DFT results

* unsupported (111) nanosheet comprising 5 cationic layers of c-HfO2 (Fm-3m), 2 O replaced by NH on each surface per 44 Å² cell: r2SCAN+rVV10 (remark: not checked against measurements) ΔE_bulk of the parent phase relative to the m-phase (P21/c) 203.1 meV per cation